{"compound": "KLaO2", "space_group": "#166", "method": "PBE+D3", "remark": "doubtful", "direction-averaged hole mass mh (harmonic mean) [mₑ]": 1.361}
{"compound": "rocksalt rubidium hydride", "system": "-0.75% (001) biaxial strain", "method": "PBEsol", "direction-averaged hole mass mh (harmonic mean) [mₑ]": 0.800, "energy difference ΔE with respect to the unstrained lattice [meV per atom]": 0.509, "average in-plane stress (tensile positive) [GPa]": -0.245}
{"compound": "MgO", "space_group": "Fm-3m", "method": "PBEsol+D3(BJ)", "direction-averaged hole mass mh (harmonic mean) [mₑ]": 0.851}
{"compound": "disodium tungstate", "space_group": "#227", "system": "ε_[111] = -1.5%, uniaxial", "method": "LDA", "direction-averaged hole mass mh (harmonic mean) [mₑ]": 4.118}
{"compound": "K4OI2", "space_group": "#139", "system": "-1% (100) biaxial strain", "method": "PBE", "remark": "doubtful: the differences between the cells may be largely numerical noise or rounding", "direction-averaged hole mass mh (harmonic mean) [mₑ]": 1.704}
{"compound": "Zn10SSe8Te", "space_group": "#8", "method": "PBEsol", "remark": "doubtful", "direction-averaged hole mass mh (harmonic mean) [mₑ]": 0.261}
{"compound": "CsH2PO3Te", "space_group": "Cm", "method": "PBEsol", "remark": "doubtful", "direction-averaged hole mass mh (harmonic mean) [mₑ]": 1.758}
{"compound": "TaNbV2O10", "space_group": "Pm", "method": "PBE", "direction-averaged hole mass mh (harmonic mean) [mₑ]": 2.537}
{"compound": "demicheleite-(Cl) (bismuth sulfide chloride)", "system": "ε_[010] = -1.5%, uniaxial", "method": "r²SCAN+rVV10", "direction-averaged hole mass mh (harmonic mean) [mₑ]": 0.691}
{"compound": "Ba2ZnO3", "space_group": "#15", "method": "PBEsol", "remark": "doubtful", "direction-averaged hole mass mh (harmonic mean) [mₑ]": 1.998}
{"compound": "Na2Mg2CS", "space_group": "#99", "system": "+1.5% equibiaxial strain in (001), other strain components zero", "method": "r2SCAN", "direction-averaged hole mass mh (harmonic mean) [mₑ]": 0.929}
{"compound": "Mg2Cd4S3Se3", "space_group": "#156", "system": "under 4 GPa pressure", "method": "LDA", "direction-averaged hole mass mh (harmonic mean) [mₑ]": 0.364}
{"compound": "LaInSeTe", "space_group": "#160", "method": "revTPSS", "direction-averaged hole mass mh (harmonic mean) [mₑ]": 0.231}
{"compound": "ordered Ge0.5Si0.5O2", "space_group": "#5", "system": "+4.5% [001] uniaxial strain, lateral dimensions fixed", "method": "GLLB-SC", "remark": "doubtful", "direction-averaged hole mass mh (harmonic mean) [mₑ]": 4.495}
{"compound": "BiSbSTe2", "space_group": "#160", "method": "LDA", "remark": "doubtful: the gap is so narrow that the bands may be inverted", "direction-averaged hole mass mh (harmonic mean) [mₑ]": 0.073}
{"compound": "BaSrZrGeO6", "space_group": "#216", "method": "r2SCAN", "remark": "doubtful", "direction-averaged hole mass mh (harmonic mean) [mₑ]": 1.205}
{"compound": "In2Al2S3Se", "space_group": "#6", "method": "PBEsol", "direction-averaged hole mass mh (harmonic mean) [mₑ]": 0.510}
{"compound": "InGa4AlAs6", "space_group": "#146", "method": "PBEsol", "direction-averaged hole mass mh (harmonic mean) [mₑ]": 0.081}
{"compound": "germanium oxide", "space_group": "#9", "system": "-1.5% (001) biaxial strain", "method": "PBE", "remark": "doubtful", "direction-averaged hole mass mh (harmonic mean) [mₑ]": 4.787}
{"compound": "chromium oxybromide", "system": "2D sheet", "method": "optB86b-vdW", "direction-averaged hole mass mh (harmonic mean) [mₑ]": 0.599, "maximum atom-resolved spin moment [Bohr magnetons]": 2.829}
{"compound": "Sn2ZrHfO6", "space_group": "#25", "system": "cell parameters taken from Ge2ZrHfO6", "method": "LAK", "remark": "doubtful", "direction-averaged hole mass mh (harmonic mean) [mₑ]": 0.541}
{"compound": "magnesium germanium nitride", "space_group": "#160", "method": "r2SCAN", "remark": "doubtful", "direction-averaged hole mass mh (harmonic mean) [mₑ]": 0.573}
{"compound": "Ga5AlP6", "space_group": "#21", "method": "PBEsol+D3(BJ)", "direction-averaged hole mass mh (harmonic mean) [mₑ]": 0.233}
{"compound": "GeSi3O8", "space_group": "P3", "system": "-2% biaxial strain in the (11-20) plane", "method": "PBEsol", "direction-averaged hole mass mh (harmonic mean) [mₑ]": 1.892, "energy difference ΔE with respect to the unstrained lattice [meV per atom]": 6.823, "average in-plane stress (tensile positive) [GPa]": -3.329}